* SrSiB2O6 (P212121): r2SCAN density 3.52 g/cm³, cohesive energy of the solid 6.51 eV/atom
* Cu3Sb2 (Pnma): r²SCAN+rVV10 density 8.22 g/cm³, formation energy ΔE_cp relative to the most competing phases 28 meV atom⁻¹, cohesive energy of the solid 3.57 eV/atom, density of states at the Fermi energy 0.30 per eV per atom
* NbWS4 (Pmma): r²SCAN+rVV10 density 5.94 g/cm³, cohesive energy of the solid 5.63 eV/atom, density of states at the Fermi energy 0.384 per eV per atom
* CoRh2Be (P4/mmm): r2SCAN density 9.76 g/cm³, formation energy ΔE_cp relative to the most competing phases 27 meV atom⁻¹, cohesive energy of the solid 5.14 eV/atom, density of states at the Fermi energy 0.64 per eV per atom
* GaP3N6 (P43212): r²SCAN+rVV10 density 3.86 g/cm³, formation energy ΔE_cp relative to the most competing phases -46 meV atom⁻¹, cohesive energy of the solid 4.80 eV/atom
* LiNb24O24 (Pm-3m), no spin: r2SCAN density 7.20 g/cm³, cohesive energy of the solid 6.76 eV/atom, density of states at the Fermi energy 0.377 per eV per atom
* Ru4C (R-3m), non-spin-polarized: r2SCAN density 11.46 g/cm³, cohesive energy of the solid 6.44 eV/atom, density of states at the Fermi energy 0.64 per eV per atom
* Sr2Zn2SnN4 (R-3m): r2SCAN density 6.40 g/cm³, formation energy ΔE_cp relative to the most competing phases 49 meV atom⁻¹, cohesive energy of the solid 3.63 eV/atom
* Sc3Fe3GaGe2 (P-62m): r2SCAN density 5.80 g/cm³, formation energy ΔE_cp relative to the most competing phases 52 meV atom⁻¹, cohesive energy of the solid 4.61 eV/atom, density of states at the Fermi energy 0.37 per eV per atom
* Cu2V2O7 (Fdd2): r2SCAN density 4.03 g/cm³, formation energy ΔE_cp relative to the most competing phases 8 meV atom⁻¹, cohesive energy of the solid 5.25 eV/atom [measured: density = 3.969 g/cm³ (α, single crystal, measured density)]
* FeNb11O12 (I4/mmm): r2SCAN density 7.11 g/cm³, formation energy ΔE_cp relative to the most competing phases 59 meV atom⁻¹, cohesive energy of the solid 6.71 eV/atom, density of states at the Fermi energy 0.34 per eV per atom
* Bi2SiS5 (C2/c): r²SCAN+rVV10 density 5.10 g/cm³, formation energy ΔE_cp relative to the most competing phases 42 meV atom⁻¹, cohesive energy of the solid 3.69 eV/atom
* NaIn3 (Pm-3m): r2SCAN density 6.10 g/cm³, formation energy ΔE_cp relative to the most competing phases 36 meV atom⁻¹, cohesive energy of the solid 2.23 eV/atom, density of states at the Fermi energy 0.45 per eV per atom
* IrSb2O7 (Pnma), non-spin-polarized: r²SCAN+rVV10 density 8.12 g/cm³, cohesive energy of the solid 4.63 eV/atom, density of states at the Fermi energy 0.152 per eV per atom
* GeMoO5 (Cc): r²SCAN+rVV10 density 5.43 g/cm³, formation energy ΔE_cp relative to the most competing phases 71 meV atom⁻¹, cohesive energy of the solid 5.41 eV/atom, density of states at the Fermi energy 0.06 per eV per atom
* TiCrGe (P-62m): PBEsol density 6.80 g/cm³, density of states at the Fermi energy 0.86 per eV per atom
* Au2RuSe3 (P21): r²SCAN+rVV10 density 9.79 g/cm³, formation energy ΔE_cp relative to the most competing phases 271 meV atom⁻¹, cohesive energy of the solid 3.77 eV/atom
* Mg3VN2Se2 (P21/c): r²SCAN+rVV10 density 4.25 g/cm³, formation energy ΔE_cp relative to the most competing phases 233 meV atom⁻¹, cohesive energy of the solid 4.30 eV/atom
* TbTiTaN4 (Cmc21): r2SCAN density 9.20 g/cm³, formation energy ΔE_cp relative to the most competing phases 4 meV atom⁻¹, density of states at the Fermi energy 0.02 per eV per atom
* Nb4P3N (P63/mmc): r²SCAN+rVV10 density 6.89 g/cm³, formation energy ΔE_cp relative to the most competing phases 112 meV atom⁻¹, cohesive energy of the solid 6.40 eV/atom, density of states at the Fermi energy 0.31 per eV per atom
* NiWSiO6 (P2): r²SCAN+U density 5.87 g/cm³
* paramontroseite VO2 (Pnma): r²SCAN+U density 4.27 g/cm³ [measured: density = 4 g/cm³ (paramontroseite, orthorhombic)]
* FeTa3O6F6 (P-1): r²SCAN+U+rVV10 density 6.21 g/cm³
* LaNi2Al5 (Immm): r2SCAN density 4.78 g/cm³, formation energy ΔE_cp relative to the most competing phases -33 meV atom⁻¹, cohesive energy of the solid 4.54 eV/atom, density of states at the Fermi energy 0.31 per eV per atom